Computed values

r2SCAN predicts that CsMo3S3 in P63/m has an energy width ΔE of the transparent range above the lowest plasmon resonance of 1.30 eV, an energy width of the hyperbolic regime of 0.48 eV, a chroma √(a*² + b*²) of 10, a lightness in CIE L*a*b* colour space of 65, a colour coordinate a* of 0.00 and a CIELAB yellow-blue coordinate b* of -10.